First-principles data

Crystal & Symmetry & Theory & Result \\
\hline
BaMgZnGa$_2$ & I$\bar{4}$m2 & PBEsol & formation energy from the elements -0.33 eV atom⁻¹ \\
KTlO$_2$ & R$\bar{3}$m & PBEsol & mean atomic volume 15.6 Å^3/atom \\